Simulation summary

Si at the Σ3 symmetric tilt boundary with (112) boundary plane and [1-10] tilt axis in fcc Cu, one solute atom per 0.63 nm²
functional: DFT-r2SCAN
remark: this method missed its lab check
segregation energy from a substitutional site in bulk Cu (negative if bound) (most stable site): -0.16 eV